With r²SCAN shifted to the HSE06 gap, we obtain for BiSc2SbO8 (Cmmm) a refractive index at 589 nm (along a) of 2.23, a refractive index at 589 nm (along b) of 2.07 and a refractive index at 589 nm (along c) of 2.20.